DFT results

Al(Me-amd)I adsorbed on Al-terminated Ni2Al3(10-11), Me-amd: N,N'-dimethylacetamidinate | rev-vdW-DF2 | C-C bond length within the adsorbate: 1.52 Å | Al-I bond length within the adsorbate: 2.54 Å
CH3CH2CH3 adsorbate on Pt(111) | rev-vdW-DF2 | C-C bond length within the adsorbate: 1.52 Å